AlN (space group F-43m), Sc on Al's site at the intrinsic stacking fault on (111), charge 0 by r2SCAN (VASP) (remark: not checked against measurements) → E_seg at the site nearest the fault plane, negative for binding -0.055 eV, minimum segregation energy among sites near the fault, negative if attractive -0.093 eV, change in the fault energy per 1% of sites (of the Al sites, estimated for a dilute random solution) -5.1 mJ/m²
intermediate in the aqueous cleavage of the B-O bond of [B(OH)3-OSiH3]⁻ (a cluster model of borosilicate glass) by HF, 3 further explicit waters, etchant at 1 mol/L, dissociative path; at this point: with the bond broken and nothing in its place by B3LYP-D4/C-PCM → B-O bond distance (bond to the leaving group) 4.366 Å
reactant complex of the gas-phase protolysis Cu(hfac)(cod) + HCl → Cu(cod)Cl + Hhfac, singlet; Hhfac: hexafluoroacetylacetone (enol), cod: 1,5-cyclooctadiene, hfac: hexafluoroacetylacetonate by ωB97M-V//ωB97X-D3(BJ) (remark: not checked against measurements) → relative enthalpy at 298 K (vs. separated reactants) -29.2 kJ/mol
SiH3SiH2 adsorbed on Si-terminated TaSi2(10-12) precovered with 7.9 Br per nm², 1.53 nm² cell by rev-vdW-DF2 (remark: the surface itself rearranges; an adsorbed state may be short-lived; the layer has a lower arrangement that the search missed; may include a further rebuilding of the surface) → adsorbate net charge from Bader charge analysis 0.14 e, change in work function due to adsorption 0.02 eV, top harmonic vibrational frequency of the adsorbed species 2191 cm^-1
ordered Hf₀.₅Zr₀.₅O₂ (space group Pc), defect pair of a substitutional carbon impurity at the oxygen site and the hydrogen interstitial, O site, CN = 2 Hf + 2 Zr, ⟨d⟩ = 2.19 Å, M = 1 μB (q = -2) and 0 μB (q = -3), metastable geometry for q = -2 by DD-r2SCAN (remark: one charge is never the lowest (negative U); the host also self-traps holes; such values missed their lab check) → photoluminescence linewidth at 0 K for recombination of a valence-band hole with the defect in charge state -3 0.50 eV
cubic diamond (C), defect pair of substitutional aluminum and interstitial carbon, spin-1/2 center with charge 0 and roughly C1 symmetry by r2SCAN on HSE06 geometries → spin population summed over all Al atoms 0.00 electrons, spin population summed over all C atoms 1.00 electrons
bare tetragonal SrTiO3(001), TiO2-ended, ordered monolayer of the thiol C12H26S (R-SH → RS* + H*, R = dodecyl, H* on a surface anion) by BEEF-vdW on rev-vdW-DF2 geometries (remark: not checked against measurements; a small difference, which magnifies errors; at one density or more, protons moved, so the layer isn't quite the equation's product) → energy change per molecule added on taking the packing density from 3.30 to 4.95 per nm² (negative if energy is released) -1.1 eV
GaN, defect pair of a substitutional boron impurity at the gallium site and a substitutional iron impurity at the gallium site, Q = +1, S = 3, ~C1 by DD-PBE0 on HSE06 geometries (remark: a state with opposed spins is lower; not HSE06's ground state) → spin population summed over all B atoms 0.01 electrons, spin population summed over all Fe atoms 4.08 electrons, spin population summed over all Ga atoms 0.10 electrons, spin population summed over all N atoms 1.81 electrons
β-Si₃N₄(0001) with surface group densities of 6.0 nm⁻² for NH₂ and 6.0 nm⁻² for NH, etch step (*N)SiF3 + HCl(g) + NH3(g) → *NH + NH3(g) + SiClF3(g) (HCl breaking the last Si-N back bond, with NH3 as the proton's relay; once the site has reacted with 2 HF), computational cell spanning 1.50 nm² in the surface plane by HSE06-D3(BJ)//r2SCAN+rVV10 with a ωB97M-V cluster correction (remark: r2SCAN+rVV10 missed its lab check on barriers; a higher saddle may lie on the way) → saddle-point energy relative to the separated-reactant asymptote -0.22 eV, transition-state energy relative to the adsorbed products 1.20 eV
cleavage of the Si–Si bond in the Si cluster model Si(SiH₃)F₂-SiH₃ by aqueous OH⁻, 1 M etchant, 2 more waters treated explicitly, associative channel by LC-ωPBE-D3(BJ)/SMD//B3LYP-D4 (remark: this method missed its lab check) → largest free energy barrier at 25 °C measured from the reactants or any preceding minimum 54.5 kJ/mol, lg(k/s⁻¹) per bond from Eyring theory at 25 °C and c(etchant) = 1 mol/L 3.2
(010) surface of α-MoO₃ with 10.8 HF per nm² adsorbed on the clean surface, simulation cell with a 1.29 nm² cross-section parallel to the surface by r2SCAN+rVV10 (remark: a rebuilt layer, which a real surface needn't reach; the slab may be too thin) → modification-induced vacuum level shift, measured against the potential deep inside the slab -0.68 eV
cassiterite (SnO₂), substitutional mercury impurity at the tin site, net spin moment: 1 μB for charge +1, 2 μB for charge 0 by HSE06 → mass-weighted atomic displacement between the relaxed +1 and 0 charge states 1.61 amu^½ Å, maximum atomic displacement between charge states +1 and 0 0.12 Å
otherwise H-covered Si(110), band of the antisymmetric B-H stretch of BH2 bonded to two Ge (one mode per cell) at the reacting site after the step B2H6(g) → BH3* + BH3(g) (at two bonded surface atoms (bare Ge and bare Ge)), 1.3 nm² cell by r2SCAN+rVV10 (remark: not checked against measurements; the product may have lower forms) → infrared band strength per cell for out-of-plane polarisation 1.4 km/mol
CH₃CHNCH₃ adsorbate on the Co/Si-terminated CoSi₂(110) facet by RPBE//rev-vdW-DF2 (remark: the same calculation in rev-vdW-DF2 missed its lab check on binding energies) → ΔG_ads (harmonic approximation, 200 °C, 10 Pa) 0.77 eV, ΔG_ads (harmonic approximation, 300 °C, 10 Pa) 1.05 eV, ΔG_ads (harmonic approximation, 400 °C, 10 Pa) 1.32 eV
gas-phase oxidative addition Rh(EtCp) + H2O → RhH(EtCp)(OH) by PW6B95-D3(BJ)//ωB97X-D3(BJ) (remark: the same calculation in ωB97M-V missed its lab check on activation energies) → enthalpy of activation at 298 K (singlet pathway, from separated reactants) 27.4 kJ/mol
amorphous InGaZnO₄ with 6.9 OH groups/nm², surface O atom (bonded to H and In, and to Pt of the adsorbate; level with the adsorbate-free surface's top heavy atom) beside intact adsorbed Pt(MeCp)Me3, θ = 0.86 nm⁻² by r2SCAN+rVV10 (remark: one small patch, and a learned potential made the glass; the surface is metastable, as it has a lower form; partly dissociated, with a bond stretched by over 18%; a bond of the surface opens) → O-H bond distance 0.97 Å, O-In bond distance 2.10 Å, O–Pt bond length to the adsorbate 2.24 Å
(111) surface of MgO, hydroxylated with 13.1 bridging OH per nm², band of the O-H stretch of OH bonded to three Mg (9 modes per cell) at the reacting site before the step O-H* + Hf(NMe2)4 → O-Hf(NMe2)3* + HNMe2, cell covering 0.9 square nanometres by GGA-PBEsol (remark: such values missed their lab check in r2SCAN+rVV10) → intensity-weighted mean harmonic frequency 3823 cm^-1
hydroxylated α-cristobalite SiO₂(101) surface with a single-silanol density of 4.9 OH/nm², etch step (*O)3Si(OH) + HF(g) + NH3(g) → (*O)2SiF(OH) + *OH + NH3(g) (HF breaking the Si-O back bond, with NH3 as the proton's relay), simulation cell with a 1.63 nm² cross-section parallel to the surface by HSE06-D3(BJ)//r2SCAN+rVV10 (remark: not checked against measurements) → reaction energy ΔE = E(separated products) − E(separated reactants) 0.06 eV, energy of the separated products relative to the separated reactants, at the most favourable site found -0.38 eV
Ru(0001)/a-SiO₂/Ru(0001) MIM structure with 1.1 added oxygen atoms per nm², O atom (bonded to 1 Si at 1.60 Å and 1 Ti at 1.85 Å with an angle of 140°; bonded to the added Ti; 3.4 Å into the amorphous SiO2 from the electrode's outer plane) at Ti on Si's site (2.6 Å into the amorphous SiO2 from the electrode's outer plane) in a stack by r²SCAN (remark: one small model of the interface) → O Bader charge (ground state) -1.47 e, electron gain on the core-hole atom in bands within about 1 eV of the Fermi level 0.00
SiC (space group P63mc), 6H polytype, in tension along [10-10], other stresses relaxed by GGA-PBEsol (remark: not checked against measurements) → ε_eng at peak tensile stress 17.5 %
product complex of the gas-phase protolysis Mo(N(CH₃)₂)4 + HCOOH → Mo(N(CH₃)₂)3(HCOO) + HN(CH₃)₂, singlet state by PBE0-D3(BJ)//ωB97X-D3(BJ) (remark: not checked against measurements) → relative enthalpy at 298 K (vs. separated reactants) -89.6 kJ/mol
substitutional Ta on the Zr site in amorphous Ni₅₀Zr₅₀, averaged over the different sites by PBEsol on r2SCAN geometries (remark: not checked against measurements; a learned potential made the glass; only 1 site gave a value; sites were chosen for an easy hop of the host's atom) → binding energy to a neighboring Zr vacancy (positive = attractive) -0.11 eV, migration barrier into a neighboring Zr vacancy 0.65 eV
reaction Co(CO)₃(NO)* → Co(CO)₂(NO)* + CO* on Co/Si-terminated CoSi(100) precovered with 5.1 CH₃ per nm², 1.17 nm² of surface per periodic cell by rev-vdW-DF2 (remark: this method missed its lab check on clean surfaces' barriers; the barrier may be too high, as the path starts above the reactants' lowest state; the layer rearranges into a higher form than its reference, and a lower one may exist; any barrier to entering the layer is left out) → TS energy vs. gas-phase reactant -1.23 eV
Σ17 (530)[001] symmetric tilt boundary in bcc molybdenum containing fluorine impurities, interstitial solute, areal density 3.46 nm⁻² by LAK + Landauer transport (remark: the same calculation in r2SCAN missed its lab check on pure metals' clean boundaries; the solute changed the boundary's structure; may not be converged) → excess specific resistance relative to the clean boundary 0.090 fΩ m², resistance–area product (RA) 1.03 fΩ m², mean probability of electron backscattering at the interface 54.3 %, Landauer G/A 0.5289 ×10¹⁵ S/m²
the reaction CH2C(CH)O* → CHC(CH)O* + H* on Al/Ru-terminated RuAl(110) by optB88-vdW//rev-vdW-DF2 (remark: the same calculation in rev-vdW-DF2 missed its lab check) → E_TS − E_IS, with the adsorbed reactant as initial state 1.15 eV
hydroxylated m-HfO₂(-111) with terminal and bridging OH coverages of 2.3 and 2.3 nm⁻², reacted PCl3 (split into Cl2P (on Hf and O) and Cl (on Hf)), θ = 0.76 nm⁻² by r2SCAN on r2SCAN+rVV10 geometries (remark: other products may be lower) → change in vacuum level on adsorption (after minus before) 0.44 eV
interstitial hydrogen in amorphous indium gallium magnesium oxide (In:Ga:Mg = 1:1:1), N = 154 atoms, sample 6 by r2SCAN + transition-state theory (remark: a learned potential made the glass; not checked against measurements) → proton diffusivity relative to that of the deuteron at 100 °C 1.9, proton diffusivity relative to that of the deuteron at 200 °C 1.7, proton diffusivity relative to that of the deuteron at 300 °C 1.5, proton diffusivity relative to that of the deuteron at 400 °C 1.4
B diffusion along the (11-24)[1-100] symmetric tilt grain boundary in hcp Ru by r²SCAN (remark: this method missed its lab check) → diffusion activation energy along [1-100], including any defect formation 2.54 eV, diffusion activation energy along [22-4-3], including any defect formation 2.06 eV, minimum activation energy over directions, referenced to bulk diffusion 0.30 eV, activation energy of the triple product sδD_gb minus that of bulk diffusion (easiest direction) -2.01 eV
α-AlF₃(01-12) at its fivefold-coordinated site, reaction Al(tfac)3* → Al vacancy + Al(tfac)3(g) (tfac = trifluoroacetylacetonate) at a top Al atom (originally bonded to 5 F), simulation cell with a 1.92 nm² cross-section parallel to the surface by RPBE//r2SCAN+rVV10 (remark: not checked against measurements; a state may be metastable; crowded by its periodic images) → etch product desorption energy -0.48 eV
non-crystalline In–Ga–Zn oxide with [In]:[Ga]:[Zn] = 1:1:2, O atom (bonded to 2 In, 1 Ga and 1 Zn; 2.97 Å from the defect) at an O vacancy (charge 0; the missing O was bonded to 1 In, 1 Ga and 2 Zn; nearest metals Zn at 1.8 Å, In at 1.9 Å, Zn at 1.9 Å, Ga at 2.5 Å and Zn at 3.4 Å) by r²SCAN (remark: not checked against measurements; a learned potential made the glass; with the core hole its sign may differ) → ΔE_B(O 1s, initial state) with respect to the pristine-film O average -0.06 eV, initial-state O 1s core-level binding energy shift relative to the same atom in the defect-free structure 0.09 eV
amorphous indium gallium oxide with an atomic In:Ga ratio of 1:5, O atom (neighbours Ga at 1.84 Å (which has 4 O), Ga at 1.85 Å (4 O), In at 2.19 Å (6 O)), no defects, quench #8, broadening = 1 eV, energy calibrated to expt. ZnO peak by LAK with a full core hole on r2SCAN geometries (remark: not checked against measurements; a learned potential made the glass) → maximum cross-section σ_max of the 1st of 2 O K-edge absorption peaks 1.23 Mb, O K-edge absorption cross section at the 2nd of 2 peaks 0.89 Mb
reaction Co(acac)2(g) + 0.6735 SiH(CH3)3(g) → Co(s) + 0.6735 Si(CH3)3(OC(CH3)(CHC(CH3)(O)))(g) + 0.9388 CHCCHCO(g) + 6/7 CO2(g) + 2.02 CH4(g), acac: acetylacetonate by rev-vdW-DF2 (remark: this method missed its lab check, putting depositions too far uphill) → ΔE_elec of reaction 1.76 eV, reaction free energy ΔG(T = 200 °C, p_i = 1 bar for each gas) -0.69 eV, reaction free energy ΔG(T = 300 °C, p_i = 1 bar for each gas) -1.16 eV, reaction free energy ΔG(T = 400 °C, p_i = 1 bar for each gas) -1.62 eV